{"formula": "RhBiSb", "sg": "P21/c", "xc": "r2SCAN", "electronic density of states at the Fermi level N(EF) [per eV per atom]": 0.13}
{"formula": "tetragonal La4As3Se", "sg": "I4/mmm, #139", "xc": "r2SCAN+rVV10", "ΔEf [eV per atom]": -1.99}
{"formula": "rhombohedral Sr2Pt6AlB", "sg": "R-3m, #166", "xc": "r2SCAN", "reflectivity at 450 nm [%]": 53, "reflectivity at 550 nm [%]": 55, "reflectivity at 633 nm [%]": 58, "reflectivity at 650 nm [%]": 58}
{"formula": "hexagonal ordered HfI1.5Br1.5", "sg": "P-62m, #189", "xc": "r2SCAN+rVV10", "mean Bader atomic volume of hafnium [Å³]": 14.4, "mean Bader atomic volume of iodine [Å³]": 44.6, "mean Bader atomic volume of bromine [Å³]": 38.0}
{"formula": "MnRh2Ir8", "sg": "C2/m", "xc": "r2SCAN", "magnetic moment on the manganese atom [Bohr magnetons]": 3.43, "magnetic moment on the rhodium atom [Bohr magnetons]": -0.18}
{"formula": "Ti3VFe8", "sg": "R3m", "xc": "r2SCAN", "remark": "metallic, and in good metals electrons carry most of the heat", "bulk modulus divided by modulus of rigidity": 1.72, "speed of longitudinal sound waves [km/s]": 6.14, "speed of sound (transverse waves) [km/s]": 3.51, "Debye sound velocity vD [km/s]": 3.90, "characteristic Debye temperature Θ [K]": 493, "minimal lattice thermal conductivity (k_min) [W/m·K]": 1.3}
{"formula": "cubic ScZrFeCo", "sg": "F-43m, #216", "xc": "r2SCAN", "n(Sc 3d) per atom summed over filled states": 1.9, "occupied Sc 3d band center relative to the Fermi level [eV]": -1.87, "n(Zr 4d) per atom summed over filled states": 3.3, "occupied Zr 4d band center relative to the Fermi level [eV]": -2.09, "n(Fe 3d) per atom summed over filled states": 7.0, "occupied Fe 3d band center relative to the Fermi level [eV]": -1.41}
{"formula": "tetragonal NbCo2Cu", "sg": "P4/mmm, #123", "xc": "r2SCAN", "mean Bader atomic volume of niobium [Å³]": 12.6, "mean Bader atomic volume of cobalt [Å³]": 12.3, "mean Bader atomic volume of copper [Å³]": 11.9}
{"formula": "rhombohedral UN", "sg": "R-3m, #166", "xc": "r2SCAN", "unscreened free-carrier plasma energy ħω_p [eV]": 3.57, "minimum principal-axis bare plasma energy ħω_p,min [eV]": 3.14, "lowest plasmon frequency [eV]": 16.40, "fraction of incident sunlight absorbed by an opaque specimen [%]": 50, "luminous transmittance of a 10 nm thick film [%]": 26, "energy width ΔE of the hyperbolic window [eV]": 0.00}
{"formula": "orthorhombic BaYPdS3", "sg": "Cmcm, #63", "xc": "r2SCAN", "mean Bader effective charge QB of Ba [e]": 1.48, "mean Bader effective charge QB of Y [e]": 1.99, "mean Bader effective charge QB of Pd [e]": 0.03, "mean Bader effective charge QB of S [e]": -1.16}
{"formula": "monoclinic LiNpSn2Br8", "sg": "P2/m, #10", "xc": "r2SCAN+U", "formation energy relative to the convex hull [meV atom⁻¹]": 48, "density ρ [g/cm³]": 4.55}
{"formula": "Rb2LiYAt6", "sg": "Fm-3m", "xc": "r2SCAN+rVV10", "n(Rb 4p) per atom summed over filled states": 6.0, "normalized first moment of the occupied Rb 4p projected density of states about the VBM [eV]": -10.92, "n(Y 4d) per atom summed over filled states": 1.8, "normalized first moment of the occupied Y 4d projected density of states about the VBM [eV]": -2.26, "n(At 6p) per atom summed over filled states": 5.5, "normalized first moment of the occupied At 6p projected density of states about the VBM [eV]": -1.49}
{"formula": "monoclinic Na3Tm2ScSe6", "sg": "C2/m, #12", "xc": "r2SCAN shifted to the HSE06 gap", "n(589 nm, E ⊥ ab)": 2.40, "nb(589 nm)": 2.61, "index of refraction along a at a wavelength of 589 nm": 2.61}
{"formula": "tetragonal MoCrIr6", "sg": "P4/mmm, #123", "xc": "r2SCAN", "real relative permittivity (n² − k²) at 633 nm": 1.7, "ε″(633 nm)": 44}
{"formula": "rhombohedral Pm6IrO12", "sg": "R-3, #148", "xc": "r2SCAN", "density of states effective mass for electrons [m0]": 13, "CB effective density of states at 300 K [cm^-3]": 1.2e+21, "gap to the next-higher conduction band in the same spin channel [eV]": 0.01, "effective mass of a hole (m*h) [m0]": 5.8, "mdh* [m0]": 6.5, "effective density of states for holes at T = 300 K [cm^-3]": 4.1e+20}
{"formula": "trigonal RhIr2", "sg": "P-3m1, #164", "xc": "r2SCAN", "ΔEf [eV per atom]": -0.02}
{"formula": "RbNaNp2Br8", "sg": "P-1", "xc": "r2SCAN+rVV10", "calculated band gap [eV]": 1.72}
{"formula": "tetragonal CaAu2Sn2", "sg": "P4/nmm, #129", "xc": "r2SCAN", "reflection dip wavelength λ_dip [nm]": 620, "reflectivity at the bottom of the spectral dip [%]": 47}
{"formula": "orthorhombic SrNpO3", "sg": "Imma, #74", "xc": "r2SCAN", "hole effective mass along the a axis [m0]": 3.7, "hole eff. mass (c direction) [m0]": 3.8}
{"formula": "Cd(H2PO3)2·H2O", "sg": "P-1", "xc": "r2SCAN+rVV10", "effective mass mn* for electrons 19° away from the a axis [m0]": 0.87, "effective electron mass at 7° to the [111] direction [m0]": 1.5, "effective electron mass at 14° to the [01−1] direction [m0]": 4.7}
{"formula": "orthorhombic Ba2CrO4", "sg": "Pnma, #62", "xc": "r2SCAN+U", "density of states effective mass for electrons [m0]": 0.78, "CB effective density of states at 300 K [cm^-3]": 1.7e+19, "gap to the next-higher conduction band in the same spin channel [eV]": 0.23, "absolute energy difference between the majority- and minority-spin conduction band edges [eV]": 0.19, "effective mass of a hole (m*h) [m0]": 9.6, "mdh* [m0]": 6.2}
{"formula": "tetragonal MnAuZn6", "sg": "P4/mmm, #123", "xc": "r2SCAN", "remark": "metallic, and in good metals electrons carry most of the heat", "bulk modulus divided by modulus of rigidity": 3.18, "speed of longitudinal sound waves [km/s]": 4.03, "speed of sound (transverse waves) [km/s]": 1.89, "Debye sound velocity vD [km/s]": 2.13, "characteristic Debye temperature Θ [K]": 261, "minimal lattice thermal conductivity (k_min) [W/m·K]": 0.74}
{"formula": "tetragonal WFe4Al5", "sg": "P4/mmm, #123", "xc": "r2SCAN", "W-site Vzz [×10²¹ V/m²]": 12.1, "η of the EFG at W": 0.00}
{"formula": "tetragonal Sc2TiInC", "sg": "P4/mmm, #123", "xc": "r2SCAN", "remark": "metallic, and in good metals electrons carry most of the heat", "bulk modulus divided by modulus of rigidity": 1.24, "speed of longitudinal sound waves [km/s]": 6.96, "speed of sound (transverse waves) [km/s]": 4.34, "Debye sound velocity vD [km/s]": 4.78, "characteristic Debye temperature Θ [K]": 549, "minimal lattice thermal conductivity (k_min) [W/m·K]": 1.3}
{"formula": "rhombohedral La4Ag2InAl", "sg": "R-3m, #166", "xc": "r2SCAN", "resistivity–mean free path product along the worst axis [×10⁻¹⁶ Ω m²]": 32.7, "degree of spin polarization of the current [%]": -23}
{"formula": "Hf3NiRhAuAl3", "sg": "P-6", "xc": "r2SCAN", "stiffness coefficient c11 [GPa]": 259, "stiffness coefficient c12 [GPa]": 93.5, "stiffness coefficient c13 [GPa]": 127, "stiffness coefficient c33 [GPa]": 216, "stiffness coefficient c44 [GPa]": 109}
{"formula": "antiperovskite Li3HSe", "xc": "r2SCAN", "formation energy relative to the convex hull [meV atom⁻¹]": 34, "cohesive energy per atom [eV per atom]": 2.93, "density ρ [g/cm³]": 2.75}
{"formula": "triclinic C9H14CuF3O3S", "sg": "P-1, #2", "xc": "r2SCAN+rVV10", "hole eff. mass (2° from a) [m0]": 33}
{"formula": "orthorhombic MgAg5Au6", "sg": "Cmmm, #65", "xc": "r2SCAN", "optical absorption per unit volume of a small spherical particle in water between 400 and 700 nm [μm²/μm³]": 33, "optical absorption per unit volume of a small spherical particle in water between 700 and 1350 nm [μm²/μm³]": 1.2}
{"formula": "triclinic Ni5Cu3Zn3", "sg": "P1, #1", "xc": "r2SCAN", "calculated band gap [eV]": 0.00}
{"formula": "rhombohedral KNi2S3", "sg": "R-3m, #166", "xc": "HSE06", "calculated direct band gap [eV]": 1.50, "calculated fundamental gap including spin–orbit effects [eV]": 1.42}
{"formula": "InGeNbO6", "sg": "P42nm", "xc": "r2SCAN", "dNN(Ge–O) [Å]": 1.90, "dNN(Nb–O) [Å]": 1.95, "dNN(In–O) [Å]": 2.13}